Q: What does r2SCAN molecular dynamics give for the recoil ejection of HfF5 from the surface of rearranged form of amorphous HfO2 with F, then modified (O replaced by 2 F: 3.3 per nm²) (collective outward-normal kick to HfF$_5$ including bridging ligands, 1 Hf-O, 1 Hf-F and 4 F-Hf surface bonds, Hf 2.21 Å below the highest atom, 1.19 nm² cell, 0 K) (remark: not checked against measurements; it probably comes clear as an ion, and the cost of making it neutral is counted; may be off, as the trajectory didn't conserve energy well; a learned potential made the glass)?
A: The estimated outward kinetic energy E$_k$ retained by HfF$_5$ after ejection by a recoil of 15.99 eV is 0.28 eV.